At the r2SCAN+U level, TiO (Pm-3m) shows a magnetic moment per atom of 0.3 μ_B/atom.
At the r2SCAN level, Hf2Ga2N (P4/nmm) shows a volumetric mass density of 9.36 g/cm^3, an energy relative to competing phases of 390 meV/atom, a cohesive energy of 5.32 eV per atom and an electronic density of states at the Fermi level N(E_F) of 0.31 per eV per atom.
According to r2SCAN, rhombohedral La3MoO6 (R-3, #148) has a volumetric mass density of 6.21 g/cm^3, an energy relative to competing phases of 107 meV/atom and a cohesive energy of 6.63 eV per atom.
At the r2SCAN level, trigonal YSc3Fe6Si2 (P3m1, #156) shows a B_0 of 119 GPa.
According to r2SCAN+rVV10, monoclinic NbAsO3 (C2/c, #15) has a ΔE_f of -2.2 eV per atom.
According to r2SCAN, tetragonal VFe (I4/mcm, #140) has a volumetric mass density of 7.00 g/cm^3, an energy relative to competing phases of 357 meV/atom, a cohesive energy of 4.42 eV per atom and an electronic density of states at the Fermi level N(E_F) of 0.79 per eV per atom.
According to r2SCAN, orthorhombic Zr10CoPd10Pb9Bi (Pmm2, #25) has a computed energy band gap of 0.0 eV.
At the r2SCAN level, monoclinic Ag3(HSeO4)(SeO4) (Cc, #9) shows a ΔE_f of -0.6 eV per atom.
According to r2SCAN+rVV10, LaSc2NbS6 (P-1) has a computed minimum direct energy gap of 0.59 eV.
According to r2SCAN, orthorhombic Ba3SnO5 (Immm, #71) (non-spin-polarized) has a ΔE_f of -2.6 eV per atom.
At the r2SCAN+DMFT at 600 K with a fixed double counting, paramagnetic level, tetragonal YTh2MnC3 (P4/mmm, #123) (double counting: fixed, bands: r2scan, kelvin: 600) shows a PM-state E_gap (DMFT) of 0.0 eV, a max. long-lived local moment m_z (DMFT, PM phase) of 3.44 Bohr magnetons and a largest DMFT instantaneous on-site magnetic moment (z component) of 3.61 Bohr magnetons.
At the r2SCAN+U level, triclinic BaV6O16 (P-1, #2) shows a shear modulus of 21 GPa and a Young modulus of 53 GPa.